Calculated properties

DFT (PBEsol) run on Lu2O2Se [P6_3/mmc], (11-20) slab, 7.4 Å thick layer finished: EA = 2.84 eV
DFT (PBEsol) run on Mg2Cd2ZnS5 [Imm2], (100) surface, 8.0 Å film finished: EA = 3.91 eV
HSE06 hybrid DFT run on KBrF6 [R-3m], (11-20) slab, 11.5 Å thick layer finished: EA = 3.82 eV
HSE06 hybrid DFT run on LiCl2 [P-1], (100) slab, 7.0 Å thick layer finished: EA = 3.79 eV
DFT (PBEsol) run on ordered CdS0.75Se0.25 [C2/m], (010) slab, 3.9 Å thick layer finished: EA = 4.33 eV
r2SCAN meta-GGA run on hexagonal perovskite RbCoCl3 [P63/mmc], (11-20) surface, 6.9 Å film (remark: doubtful: the run may have ended in a false, metastable or unconverged electronic or spin state) finished: EA = 4.83 eV
HSE06 hybrid DFT run on AcTlSe2 [R-3m], (11-20) surface, 11.3 Å film finished: EA = 2.43 eV
r2SCAN+rVV10 run on CaAl2Si2-type BaMg2As2 [P-3m1], (11-20) surface, 8.9 Å film finished: EA = 2.54 eV
r2SCAN+D3(BJ) run on TiSnS3Se [Cm], 2D sheet, 2L (remark: doubtful) finished: EA = 6.40 eV
r2SCAN meta-GGA run on AuInTe2 [P21], (100) surface, 20.5 Å film finished: EA = 4.68 eV
DFT (PBEsol) run on Sr2ZrSnO6 [P2_1/c], (010) slab, 11.5 Å thick layer finished: EA = 3.27 eV
DFT (PBEsol) run on ordered Cd0.5Hg0.5S0.25Te0.75 [R3m], (11-20) slab, 4.5 Å thick layer finished: EA = 3.74 eV
HSE06+D3(BJ) run on PVS4 [C2/m], sheet, 1 layer (remark: doubtful) finished: EA = 5.33 eV
r2SCAN meta-GGA run on KMnVF6 [P312], (11-20) slab, 8.2 Å thick layer finished: EA = 4.25 eV
DFT (PBEsol) run on ordered Hf0.75Ti0.25SSe, 2D sheet finished: EA = 5.39 eV
HSE06 hybrid DFT run on Mn2CuAs2O8 [P-1], (001) slab, 12.3 Å thick layer finished: EA = 4.50 eV
DFT (PBEsol) run on Cd3HgTe4 [P3m1], (11-20) surface, 4.6 Å film finished: EA = 3.37 eV
r2SCAN meta-GGA run on LuHOSe [P2_1/m], (010) slab, 3.9 Å thick layer finished: EA = 1.81 eV
r2SCAN meta-GGA run on Sn [P6_3/mmc], (0001) slab, 3.8 Å film with H-terminated surfaces finished: EA = 4.17 eV
r2SCAN meta-GGA run on LaBiO4 [C2/c], (001) slab, 4.1 Å thick layer finished: EA = 4.48 eV
HSE06 hybrid DFT run on KGaSe2 [C2/c], (001) slab, 21.4 Å thick layer finished: EA = 2.48 eV
rVV10 run on ordered HfS1.5Se0.5 [P2_1/m], 2D sheet, layer number N = 1 finished: EA = 5.21 eV
r2SCAN meta-GGA run on Mg2MnGaN4 [Pmn21], (010) surface, 11.4 Å film finished: EA = 3.14 eV
mTASK run on HfSnPtSe6, neutral antisite hafnium on the tin sublattice in a sheet, calculated in a cell of 36 atoms finished: EA = 4.32 eV
HSE06@PBE run on ordered In0.25Ga0.75P0.5As0.5 [Cm], (010) slab, 6.0 Å thick layer finished: EA = 4.55 eV
r2SCAN+D3(BJ)-ATM run on Rb2VCl3F [Immm], (100) slab, 8.4 Å thick layer (remark: not the ground state) finished: EA = 1.46 eV
HSE06 hybrid DFT run on Ga2AlAs3 [Cc], (010) slab, 6.9 Å thick layer finished: EA = 3.55 eV
HISS run on Na4CdAs2 [R-3m], (11-20) surface, 12.8 Å film finished: EA = 3.00 eV
TASK run on In3P2As [Pmn2_1], (100) slab, 4.2 Å thick layer finished: EA = 2.87 eV
HSE06 hybrid DFT run on ordered Cd0.5Zn0.5S [Pmc2_1], (110) slab, 10.2 Å thick layer finished: EA = 3.75 eV
HISS+SOC run on wurtzite-derived Mg2SbN3 [Cmc21], (110) surface, 15.4 Å film finished: EA = 3.52 eV
r2SCAN meta-GGA run on Cs2PoI6 [Fm-3m], (111) slab, 6.8 Å thick layer finished: EA = 3.92 eV